rhombohedral ordered InP0.25Sb0.75 (11-20) in R3m, rhombohedral, 11.2 Å film by DFT (PBEsol) → ionization energy 4.7 eV
Cd2HgZn2S5 in Cm, (010) surface, 4.0 Å film by DFT (r2SCAN) → ionization energy 6.1 eV
YHBrI in R3m, sheet, 2 layers by HSE06+D3 (remark: doubtful) → ionization energy 6.9 eV
orthorhombic Sr2HgAsSb (100) in Cmc2_1, orthorhombic, 9.2 Å film by DFT (r2SCAN) → ionization energy 4.3 eV